{"formula": "monoclinic LiZn₈GaSe₂S₈", "sg": "P2₁", "xc": "r2SCAN+rVV10", "mass per unit volume [g/cm^3]": 4.21, "energy relative to competing phases [meV per atom]": 14, "cohesive energy [eV/atom]": 3.38}
{"formula": "triclinic Pb₄LuNb₃O₁₃", "sg": "P1", "xc": "DFT (r2SCAN)", "mass per unit volume [g/cm^3]": 7.92, "cohesive energy [eV/atom]": 5.89}